Calculations on a S–Zr defect pair (S_O–Zr_Hf) in monoclinic HfO₂ (P2₁/c) (ground-state configuration in each charge state) with DFT-r2SCAN (remark: its two charges lie on unlike sites or axes; not checked against measurements) yield a transition level above valence band (0/-1) of 4.49 eV, a pressure coefficient of the transition level's height above the valence band (0/-1) of 21 meV/GPa and a pressure coefficient of the transition level's depth below the conduction band (0/-1) of -16 meV/GPa.